Computed values

* Ba2Sr2Se3Te (Pmmm, no. 47): AM05 (remark: doubtful: it includes the strain energy of another functional's geometry) ΔH_mix relative to Ba4Se3Te (Pmmm) and Sr4Se3Te (Pmmm) 35.20 meV/atom